At the r2SCAN level, B on Ga's site at the Sb core of the 90° Shockley partial in GaSb (space group F-43m) (Burgers vector 1/6⟨112⟩, line along ⟨110⟩, glide plane (111), core structure: glide set, with the double-period reconstruction, one defect per 17.3 Å of line) shows a distance between boron and its closest atom in the bulk, charge 0 of 2.37 Å, a q_Löwdin(B), bulk, defect charge 0 of -0.61 e and a V_rel in bulk (charge state 0) of -25.3 Å^3.